DFT-r2SCAN predicts that the 24 Zn atoms in amorphous InGaZnO4 of low density (4.75 g/cm³) (defect-free, quenched sample 4) (remark: not checked against measurements; a learned potential made the glass) has a mean initial-state 1s binding energy of the 22 Zn atoms bound to 4 O minus that of all Zn atoms of -0.04 eV.